Computed values

- gas-phase protolysis WH2Cp2 + HI → WHCp2I + H2: ωB97X-D3(BJ) W-I distance (new bond in the first product) 2.77 Å, W-I Mayer bond order (new bond in the first product) 0.82, Hirshfeld charge on the W in the first product 0.23 e, H-H distance (new bond in the second product) 0.76 Å, H-H Mayer bond order (new bond in the second product) 1.00